r²SCAN+rVV10//rev-vdW-DF2 gives AlF adsorbed on Ir(100) (supercell area of 1.19 nm²) (remark: not checked against measurements; lies above a mixture of thinner and denser layers in rev-vdW-DF2) an E$_{ads}$ per adsorbate at 5.0 nm⁻² (average, negative = bound) of -4.93 eV.
RPBE//rev-vdW-DF2 predicts that AlCl adsorbed on Rh(100) (supercell area of 1.16 nm²) (remark: not checked against measurements; a forced packing, past saturation) has an E$_{ads}$ per adsorbate at 13.8 nm⁻² (average, negative = bound) of -1.78 eV.
rev-vdW-DF2 predicts that an adsorbate layer of NH$_{3}$ on Ni$_{2}$Al$_{3}$(10-11) with Al termination (supercell area of 1.21 nm²) (remark: not checked against measurements) has an E$_{ads}$ per adsorbate at 0.8 nm⁻² (average, negative = bound) of -1.12 eV, an E$_{ads}$ per adsorbate at 4.1 nm⁻² (average, negative = bound) of -0.94 eV, an E$_{ads}$ per adsorbate at 5.8 nm⁻² (average, negative = bound) of -0.77 eV and an E$_{ads}$ per adsorbate at 8.3 nm⁻² (average, negative = bound) of -0.58 eV.
optB88-vdW//rev-vdW-DF2 gives an AlCl adlayer on the Al/Cu-terminated (101) surface of θ-CuAl$_{2}$ (supercell area of 1.41 nm²) (remark: not checked against measurements) an E$_{ads}$ per adsorbate at 0.7 nm⁻² (average, negative = bound) of -1.80 eV, an E$_{ads}$ per adsorbate at 4.3 nm⁻² (average, negative = bound) of -1.91 eV, an E$_{ads}$ per adsorbate at 5.7 nm⁻² (average, negative = bound) of -1.92 eV, an E$_{ads}$ per adsorbate at 7.1 nm⁻² (average, negative = bound) of -1.93 eV, an E$_{ads}$ per adsorbate at 8.5 nm⁻² (average, negative = bound) of -1.88 eV and an E$_{ads}$ per adsorbate at 9.9 nm⁻² (average, negative = bound) of -1.80 eV.